| Formula | Symmetry | Case | Functional | Remark | Result |
|---|---|---|---|---|---|
| Rh-Co-Pt compound RhCo$_2$Pt | - | thin film exposing the (100) face, approximately 7 Å thick, with Al on the outermost Co sites | r²SCAN | - | net spin moment 0.65 μB/atom |
| CsNaTiO3 | Cmcm | - | DD-r2SCANH | - | computed largest energy gap near the Fermi level 6.760 eV; computed HOMO-LUMO gap 6.760 eV |
| zirconium oxide Zr$_4$O | Pm$\bar{3}$m | neutral O monovacancy (V$_\text{O}$), 40-atom host supercell | SCAN+rVV10 | - | DOS near E$_F$ (about ±0.4 eV) 0.845 states/eV per atom |
| B2 RuSi | - | Pt atom occupying a Si lattice site (Pt$_\text{Si}$), on 1 of 16 sublattice sites | optB88-vdW | doubtful: it includes the strain energy of another functional's geometry | substitution energy E$_{sub}$ 1.96 eV |
| Mg-Ag compound MgAg$_3$ | P6$_3$/mmc | (0001) slab, 7.1 Å thin film | PBEsol | - | DOS near E$_F$ (about ±0.2 eV) 0.388 states/eV per atom |
| Pt-Ag compound Pt$_3$Ag$_2$ | - | thin film exposing the (0001) face, approximately 12 Å thick, with Ru on the outermost Pt sites | HSE06 | - | computed band gap 0.00 eV |
| Fe-Pt-Ni compound Fe$_2$Pt$_3$Ni$_4$ | C2/m | - | EAM (force field) | - | average volume per atom 11.9 Å³ per atom |
| Au4Zn3In | P4/mmm | neutral Zn-on-Au antisite, 32-atom cell | PBEsol | - | DOS near E$_F$ (about ±0.4 eV) 0.239 states/eV per atom |
| Al3Ga2N3As2 | C2 | - | r²SCAN | doubtful | average electron effective mass 0.16 m_0 |
| SrMg2F6 | P-31m | Cu substituting for Mg, 1 in 6 | optPBE-vdW | - | net μ$_{spin}$ per cell 1 Bohr magnetons; maximum site-projected spin moment 0.730 Bohr magnetons |
| Br$_6$KNaTe(11$\bar{2}$0) surface | P312 | 14.7 Å thin film | HSE06 | - | computed band gap 2.11 eV |
| magnesium silicide Mg$_9$Si$_5$ | P6$_3$/m | Cd atom occupying a Mg lattice site (Cd$_\text{Mg}$) (4-fold site), on 1 of 18 sublattice sites | HSE06 | - | substitution energy E$_{sub}$ 0.45 eV |